Sc3GeN2 (P63/mmc), C substituting for N, 1 in 12; r2SCAN meta-GGA; ΔE_sub: 2.56 eV
Sc₃Se (Pnma), lanthanum on the scandium site (14-fold site), 1 out of 24; rMS-RPBEl (remark: doubtful: it includes the strain energy of another functional's geometry); ΔE_sub: 0.35 eV
Cu7GaAl4 (P-1); r2SCAN meta-GGA; electronic density of states near the Fermi level (within about 0.4 eV): 0.211 states/eV per atom
(100)-oriented B₃N₂P surface (I4̄m2), 6.9 Å thick film; HSE06 hybrid DFT; electron affinity: 4.19 eV